{"formula": "BePbGe2P4", "sg": "I-4", "xc": "MACE-MPA-0 (machine-learned potential)", "remark": "without LO-TO splitting", "highest zone-center phonon [cm⁻¹]": 495}
{"formula": "Au2GeSe3", "sg": "Imm2", "xc": "PET-MAD-S 1.6 (machine-learned potential)", "lowest optical phonon at the zone centre (negative if imaginary) [cm⁻¹]": 24.61}